## lithium tantalate (space group #160)
r2SCAN meta-GGA results
remark: has imaginary modes
frequency of the most unstable phonon mode: -141 cm⁻¹
phonon cut-off frequency ν_max: 985 cm⁻¹
frequency of the highest longitudinal optical (LO) mode at the Γ point: 902 cm⁻¹